Q: What does GFN1-xTB (tight binding) give for trigonal SnSi₇C₈ in P3m1, No. 156 (+2.4% biaxial strain in the (0001) plane)?
A: The hole eff. mass (directional harmonic avg.) is 1.004 m_0, the strain energy is 19.40 meV atom⁻¹ and the mean biaxial stress (tension positive) is 10.78 GPa.

Task: estimate the GGA-PBEsol result for orthorhombic In₂GaAlSbAs₃ in Pmm2, No. 25 (-2% uniaxial strain along [010]).
Answer: volume 27 Å³ per atom

Task: estimate the PBEsol+U result for TiWO5 in Amm2 (+2.4% biaxial strain in the (010) plane).
Answer: strain energy 20.77 meV atom⁻¹ and mean biaxial stress (tension positive) 10.15 GPa

Q: What does GGA-PBE give for orthorhombic TiNb in Cmmm, No. 65?
A: The volume is 18 Å³ per atom.